Computed values

PBEsol run on amorphous SiO₂ surface with 4.1 OH groups per nm², band of the skeletal bend at N bonded to two C and Si (mixed with the skeletal bend at Si bonded to two C, N and O; one mode per cell) at the reacting site after the step O-H* + SiMe3(NMe2) → O-SiMe2(NMe2)* + CH4, supercell cross-section 1.5 nm² (remark: not checked against measurements; one small patch, and a learned potential made the glass; the product may have lower forms; less sure, as it couples to atoms that were held) finished: infrared intensity I_⊥ (per cell, field perpendicular to the surface plane) = 14 km/mol
rev-vdW-DF2 run on β-Si₃N₄(0001) (NH₂: 6.0 nm⁻², NH: 6.0 nm⁻²), band of the antisymmetric C-H stretch of CH3 bonded to N (the higher in wavenumber of 2 such; 3 modes per cell) at the reacting site after the step N-H* + SiMe2(NMe2)2 → N-SiMe(NMe2)2* + CH4, supercell cross-section 1.5 nm² (remark: not checked against measurements; the product may have lower forms) finished: infrared intensity I_⊥ (per cell, field perpendicular to the surface plane) = 2.1 km/mol
PBEsol run on H-terminated Si(100)-(2×1) (one H per dimer atom), band of the rock of CH3 bonded to Al (the highest in wavenumber of 3 such; one mode per cell) at the reacting site after the step Si-H* + AlMe3 → Si-AlMe2* + CH4, supercell cross-section 1.2 nm² (remark: not checked against measurements; the product may have lower forms; rough, from few k-points) finished: IR intensity per cell summed over both in-plane directions = 54 km/mol